CsKSnCl₆ (space group F4̄3m, cubic), (110) surface, 14.9 Å thick layer by PBE0@PBE => valence band maximum below the vacuum level 8.7 eV
zinc-blende CdSe, Ag_Cd center, 1/16 substitution by HSE06 hybrid DFT (remark: doubtful) => M_tot per cell 1 μ_B